[DFT-r2SCAN] O vacancy near the interface of La-doped HfO2/SiO2 on Si(001), 4.8 Å into the amorphous HfO2 from interface 2, the first interface of SiO2 with HfO2, total charge +1, reaction: H in the O vacancy → the vacancy + H on a nearby anion (remark: one path at one site in one model; not checked against measurements): forward barrier = 2.71 eV
[HISS] Si dangling bond back-bonded to three N atoms near the interface of Si3N4 on the polar faces of GaN, 1.0 Å into the amorphous Si3N4 from interface 2, the N face, (000-1), of GaN against Si3N4, total charge 0, reaction: Si• + H2 → Si-H + H (remark: one path at one site in one model; not checked against measurements): forward barrier = 0.57 eV
[DFT-r2SCAN] SiO2/Si(001) (model 3), Si dangling bond (backed by three Si, a model of the Pb1 centre) near the interface, 1.0 Å into the Si from interface 1, total charge 0, reaction: Si• + H2 → Si-H + H (remark: one path at one site in one model; the same calculation in HSE06 missed its lab check): forward barrier = 1.23 eV, reverse barrier = 0.08 eV, reaction energy (final less initial state) = 1.15 eV
[HISS] regular Al-O bond near the interface of Al2O3 on GaN(0001), 1.6 Å into the amorphous Al2O3 from interface 1, the Ga face, (0001), of GaN against Al2O3, total charge 0, reaction: among the atoms of Al-O + H2, a step that breaks Ga-O, O-Al and H-H and forms Ga-H and O-H (remark: one path at one site in one model; a more direct path may be much lower; not checked against measurements): forward barrier = 0.92 eV, reverse barrier = 0.55 eV
[DFT-r2SCAN] O-vacancy defect near the interface of an amorphous SiO2 film on amorphous InGaZnO4 (model #2), 0.5 Å into the amorphous InGaZnO4 from interface 1, total charge +1, reaction: H in the O vacancy → the vacancy + H on a nearby anion (remark: one path at one site in one model; not checked against measurements): forward barrier = 2.17 eV, reverse barrier = 1.53 eV, reaction energy (final less initial state) = 0.64 eV
[DFT-HSE06] an O vacancy near the interface of Al2O3 on cation-terminated In0.5Ga0.5As(001), 5.8 Å into the amorphous Al2O3 from interface 1, the upper cation-terminated (001) face of In0.5Ga0.5As against Al2O3, total charge +1, reaction: H in the O vacancy → the vacancy + H on a nearby anion (remark: one path at one site in one model; not checked against measurements): forward barrier = 2.40 eV
[HISS] Si dangling bond back-bonded to three N atoms near the interface of Si3N4 on the polar faces of Al0.25Ga0.75N, 5.1 Å into the amorphous Si3N4 from interface 2, the N face, (000-1), of Al0.25Ga0.75N against Si3N4, total charge 0, reaction: Si-H + HF → Si-F + H2 (remark: one path at one site in one model; not checked against measurements): forward barrier = 1.88 eV, reverse barrier = 0.86 eV, reaction energy (final less initial state) = 1.01 eV
[DFT-HSE06] a C dangling bond (backed by three Si, a C adatom over a second-layer C) near the interface of nitrided SiO2 on the polar faces of 4H-SiC, 0.5 Å into the amorphous SiO2 from interface 1, the Si face, (0001), of 4H-SiC against nitrided SiO2, total charge 0, reaction: C• + H2 → C-H + H (remark: one path at one site in one model; this method missed its lab check): forward barrier = 0.32 eV, reverse barrier = 0.42 eV, reaction energy (final less initial state) = -0.10 eV
[RPBE] a regular Si-O bond near the interface of SiO2 on Si0.75Ge0.25(001) strained to Si, 0.8 Å into the amorphous SiO2 from interface 1, total charge 0, reaction: Si-O + H2 → Si-H + H-O (remark: one path at one site in one model; not checked against measurements): forward barrier = 3.03 eV, reverse barrier = 0.63 eV, reaction energy (final less initial state) = 2.40 eV
[RPBE] regular Al-O bond near the a-Al2O3/a-InGa3Zn2O8 interface, 1.9 Å into the amorphous Al2O3 from interface 1, total charge 0, reaction: Al-O + H2 → Al-H + H-O (remark: one path at one site in one model; the bonds that change differ from those named; not checked against measurements): forward barrier = 0.92 eV
[DFT-HSE06] unsaturated Si bond (backing atoms Ge, Ge, Si) in the vicinity of the boundary between HfO2/SiO2 and Si0.75Ge0.25(001) constrained to the Si in-plane lattice parameter, 0.6 Å into the Si0.75Ge0.25 from interface 4, the lower (001) face of Si0.75Ge0.25 against SiO2, total charge 0, reaction: Si-H + H′2 → Si-H′ + HH′ (remark: one path at one site in one model; more than one step, with one saddle converged; this method missed its lab check): forward barrier = 2.83 eV, reverse barrier = 2.83 eV
[RPBE] regular Hf-O bond near the a-HfO2/a-SiO2 interface, 2.1 Å into the amorphous HfO2 from interface 1, total charge 0, reaction: Hf-O + H2 → Hf-H + H-O (remark: one path at one site in one model; not checked against measurements): forward barrier = 1.84 eV, reverse barrier = 0.29 eV, reaction energy (final less initial state) = 1.55 eV